Calculated properties

Na2LiTlP2O7 in #20 by r²SCAN+rVV10 => theoretical density 4.28 g/cm3, formation energy with respect to competing phases 20 meV per atom, cohesive energy 4.86 eV/atom
Hf4Pb2C3 in #12, NSP calculation by DFT-r2SCAN => theoretical density 12.34 g/cm3, cohesive energy 6.77 eV/atom, N(EF) 0.298 per eV per atom
Ni9As8 in #225 by DFT-PBEsol => theoretical density 7.07 g/cm3, formation energy with respect to competing phases 106 meV per atom, N(EF) 0.47 per eV per atom
K2BaGeTe4 in P-421c by DFT-r2SCAN => theoretical density 4.43 g/cm3, formation energy with respect to competing phases 23 meV per atom, cohesive energy 3.17 eV/atom
Fe9Si12B3O40NH8 in #8 by r²SCAN+U+rVV10 => theoretical density 2.47 g/cm3, formation energy with respect to competing phases 44 meV per atom
Y(O2)(OH)·3H2O in #11 by r²SCAN+rVV10 => theoretical density 2.55 g/cm3, formation energy with respect to competing phases 94 meV per atom, cohesive energy 4.13 eV/atom
LiMgSb in #186 by r²SCAN+rVV10 => theoretical density 3.52 g/cm3, formation energy with respect to competing phases 76 meV per atom, cohesive energy 2.69 eV/atom
Ca9Sb2Te6 in #148 by r²SCAN+rVV10 => theoretical density 3.90 g/cm3, cohesive energy 4.02 eV/atom
Pb2Hf5N4 in #166 by DFT-r2SCAN => theoretical density 12.78 g/cm3, formation energy with respect to competing phases 75 meV per atom, cohesive energy 6.50 eV/atom, N(EF) 0.45 per eV per atom
SrCd3B8O16 in #173 by DFT-r2SCAN => theoretical density 5.09 g/cm3, formation energy with respect to competing phases 17 meV per atom, cohesive energy 5.99 eV/atom
SrIn2O4 in Pnma by DFT-r2SCAN => theoretical density 6.81 g/cm3, formation energy with respect to competing phases -65 meV per atom, cohesive energy 4.81 eV/atom
nickel digermanide (NiGe2) in #64 by DFT-r2SCAN => theoretical density 7.65 g/cm3, formation energy with respect to competing phases 85 meV per atom, cohesive energy 4.21 eV/atom, N(EF) 0.37 per eV per atom
SrLa2ZnO5 in #140, NSP calculation by DFT-r2SCAN => theoretical density 6.36 g/cm3, cohesive energy 5.85 eV/atom
chalcopyrite silver aluminium diselenide by r²SCAN+rVV10 => theoretical density 5.01 g/cm3, formation energy with respect to competing phases -40 meV per atom, cohesive energy 3.79 eV/atom; vs experiment: density 5.07 g/cm³ (chalcopyrite, X-ray)
Al2BiSb in #122 by DFT-r2SCAN => theoretical density 5.19 g/cm3, formation energy with respect to competing phases 3 meV per atom, cohesive energy 3.14 eV/atom
Mg3Fe8Ti(SO4)8F8 in #1 by r²SCAN+U => theoretical density 3.37 g/cm3, formation energy with respect to competing phases 85 meV per atom
Li3AlHfO5 in Cm by DFT-r2SCAN => theoretical density 5.56 g/cm3, cohesive energy 5.84 eV/atom
Y3Ni2CuSi5S in Pmmn by DFT-r2SCAN => theoretical density 5.19 g/cm3, cohesive energy 5.28 eV/atom, N(EF) 0.235 per eV per atom
Hf5Si3 in #193 by DFT-r2SCAN => theoretical density 11.06 g/cm3, formation energy with respect to competing phases 38 meV per atom, cohesive energy 6.51 eV/atom, N(EF) 0.36 per eV per atom; vs experiment: density 10.8 g/cm³ (D8_8 hexagonal, calculated from lattice constants)
K47Mg8Hg2I63 in #5 by r²SCAN+rVV10 => theoretical density 3.24 g/cm3, formation energy with respect to competing phases 46 meV per atom, cohesive energy 2.78 eV/atom
Pu4MnFe3Si4 in #111 by DFT-r2SCAN => theoretical density 10.20 g/cm3, formation energy with respect to competing phases 56 meV per atom, cohesive energy 4.49 eV/atom, N(EF) 0.79 per eV per atom
CsTi16Sb18 in #25, NSP calculation by r²SCAN+rVV10 => theoretical density 5.97 g/cm3, cohesive energy 4.24 eV/atom, N(EF) 0.637 per eV per atom
Th2TaVN6 in #14 by DFT-r2SCAN => theoretical density 10.49 g/cm3, formation energy with respect to competing phases 47 meV per atom, cohesive energy 6.88 eV/atom
NiPd4 in #87 by DFT-r2SCAN => theoretical density 11.25 g/cm3, formation energy with respect to competing phases 24 meV per atom, cohesive energy 4.20 eV/atom, N(EF) 0.93 per eV per atom